W2TiSiC4 (#156) by SG4 (remark: doubtful: the average over energy may be far from the value at the Fermi level itself, and can even change the other way) => average DOS within approximately ±0.4 eV of the Fermi level 0.415 states/eV per atom